Computed values

Al5P4As (I-4, #82), at 0.5 gigapascals
functional: mBJ
calculated smallest direct gap: 2.708 eV

indium gallium aluminum antimonide (InGa2AlSb4) (P3m1, #156)
functional: r2SCAN
remark: doubtful: the gap is so narrow that the bands may be inverted
hole mass (harmonic mean over directions): 0.077 m_e

hafnium zirconium oxide (HfZr3O8) (Pm, #6)
functional: AM05
mean electron effective mass: 1.09 m_e

Zr-In-Al compound Zr2InAl (I-4m2, #119)
functional: SCAN
volume: 21 Å³/atom

MgZn4Te5 (I-4m2)
functional: PET-MAD-S 1.6 (machine-learned potential)
shear modulus (Hill average): 21.42 GPa
Young's modulus (Hill average): 55.31 GPa
elastic constant C11: 78.59 GPa
elastic constant C12: 18.74 GPa
elastic constant C13: 34.71 GPa
elastic constant C33: 63.84 GPa

Ag2AsS3 (Imm2), -3% biaxial strain in the (100) plane
functional: PBEsol
volume: 21 Å³/atom

lead tin oxide (PbSnO3) (Pnma, #62)
functional: SevenNet-l3i5 (machine-learned potential)
remark: without LO-TO splitting
highest zone-center phonon frequency: 642 cm-1

barium arsenide (BaAs) (P-62m, #189)
functional: HSE06
calculated smallest direct gap: 1.139 eV